Computed values

Q: What does GGA-PBEsol give for Mg-site Co in trirutile magnesium ditantalate (1 in every 4 substituted)?
A: The substitution energy is 4.76 eV.

Q: What does PET-OMat-S (machine-learned potential) give for As substituting for Ge in TiRuGe [Pnma] (1 in 8)?
A: The substitution energy is -0.33 eV.